First-principles data

crystal & symmetry & functional & estimated energy separation from the Ce³⁺ 5d state to the conduction band minimum [eV] \\
\hline
Y3AlO6 (yttrium aluminum oxide) & Cmc21, orthorhombic & r2SCAN+U, at the ground state's structure & 0.81 \\